Simulation summary

Formula  Case  Theory  Remark  Result
HfSiO4/Si(001) stack  O atom (bonded to 2 Si at 1.65 to 1.70 Å and 1 Hf at 2.18 Å; 4.4 Å into the amorphous HfSiO4 from the interface) in a stack  HSE06 ΔSCF  atoms' shifts narrowly missed their lab check; one small model of the interface  core-level O 1s binding-energy shift (relative to the mean line inside the amorphous HfSiO4) 1.65 eV
gas-phase reaction FeBr2 → FeBr + Br  -  a collision-limit estimate on r2SCAN-D4//PBE0-D3(BJ)  not checked against measurements; a ground state's spin is unsure  log10 of an upper bound on the high-pressure rate constant in s⁻¹ (200 °C) -28.8; log10 of an upper bound on the high-pressure rate constant in s⁻¹ (300 °C) -20.9; log10 of an upper bound on the high-pressure rate constant in s⁻¹ (400 °C) -15.3